formula	space group	system	functional	net magnetization [Bohr magnetons per atom]
TiVO4 (titanium vanadium oxide)	P-421m	uniaxially strained by -1% along [001]	DFT-PBEsol	0.17